Relaxed structures from a DFT study of the recoil ejection of F from the surface of initially bare MgO(100), then modified (O replaced by 2 F: 5.7 per nm²)

They can include metastable forms, forms that only their symmetry keeps from distorting, and reference structures, such as a clean host or a free molecule. Many lattices were held, and may come from another functional. Learned potentials proposed many of the starting structures, and made any amorphous part.

A slab (16 F, 48 Mg and 40 O atoms), relaxed in r2SCAN with the first 32 atoms held:
104
Lattice="11.8655 0 0 0 11.8655 0 0 0 20.4" pbc="T T F"
O 1.464 1.476 2
O 4.431 1.476 2
O 7.397 1.476 2
O 10.364 1.476 2
Mg 2.948 2.96 2.04
Mg 5.915 2.96 2.04
Mg 8.881 2.96 2.04
Mg 11.847 2.96 2.04
O 1.464 4.442 2
O 4.431 4.442 2
O 7.397 4.442 2
O 10.364 4.442 2
Mg 2.948 5.926 2.04
Mg 5.915 5.926 2.04
Mg 8.881 5.926 2.04
Mg 11.847 5.926 2.04
O 1.464 7.408 2
O 4.431 7.408 2
O 7.397 7.408 2
O 10.364 7.408 2
Mg 2.948 8.892 2.04
Mg 5.915 8.892 2.04
Mg 8.881 8.892 2.04
Mg 11.847 8.892 2.04
O 1.464 10.375 2
O 4.431 10.375 2
O 7.397 10.375 2
O 10.364 10.375 2
Mg 2.948 11.859 2.04
Mg 5.915 11.859 2.04
Mg 8.881 11.859 2.04
Mg 11.847 11.859 2.04
Mg 1.474 1.476 4.107
Mg 4.52 1.476 4.139
Mg 7.312 1.476 4.145
Mg 10.351 1.476 4.087
O 5.914 2.959 4.063
O 8.878 2.959 4.133
O 11.858 2.959 4.134
Mg 1.474 4.443 4.107
Mg 4.52 4.442 4.139
Mg 7.312 4.442 4.145
Mg 10.351 4.442 4.087
O 5.914 5.925 4.063
O 8.878 5.926 4.133
O 11.858 5.926 4.135
Mg 1.474 7.409 4.107
Mg 4.52 7.408 4.139
Mg 7.312 7.408 4.145
Mg 10.352 7.409 4.087
O 5.914 8.892 4.063
O 8.878 8.892 4.133
O 11.858 8.892 4.135
Mg 1.474 10.375 4.107
Mg 4.52 10.375 4.139
Mg 7.312 10.375 4.145
Mg 10.351 10.375 4.087
O 5.914 11.858 4.063
O 8.878 11.858 4.133
O 11.858 11.859 4.135
O 2.936 2.959 4.168
O 2.936 5.926 4.168
O 2.936 8.892 4.168
O 2.936 11.858 4.168
F 4.185 1.476 6.17
F 7.697 1.476 6.227
O 10.375 1.475 6.201
Mg 2.948 2.959 6.212
Mg 8.972 2.958 6.156
Mg 11.765 2.959 6.215
F 4.185 4.443 6.17
F 7.697 4.442 6.227
O 10.375 4.442 6.201
Mg 2.948 5.926 6.212
Mg 8.972 5.925 6.156
Mg 11.765 5.925 6.215
F 4.185 7.409 6.17
F 7.697 7.408 6.227
O 10.375 7.408 6.202
Mg 2.948 8.892 6.212
Mg 8.972 8.891 6.156
Mg 11.765 8.891 6.215
F 4.185 10.375 6.17
F 7.697 10.375 6.227
O 10.375 10.375 6.201
Mg 2.948 11.859 6.212
Mg 8.972 11.858 6.156
Mg 11.765 11.858 6.215
O 1.436 1.476 6.302
O 1.436 4.443 6.302
O 1.436 7.409 6.302
O 1.436 10.376 6.302
Mg 1.448 1.476 8.271
F 2.716 2.959 8.33
Mg 1.448 4.442 8.271
F 2.716 5.926 8.331
Mg 1.447 7.409 8.271
F 2.716 8.892 8.331
Mg 1.448 10.375 8.271
F 2.716 11.859 8.331
F 0.211 2.96 8.426
F 0.21 5.926 8.423
F 0.21 8.892 8.423
F 0.21 11.859 8.423
